DFT results

r2SCAN with semicore states run on a-InGaZnO (In:Ga:Zn = 1:1:2), O atom (bonded to 2 In, 1 Ga and 1 Zn at 1.96 to 2.18 Å), pristine structure from quench run 7 (remark: such values missed their lab check; a learned potential made the glass) finished: quadrupole coupling C_Q of ¹⁷O = 3.22 MHz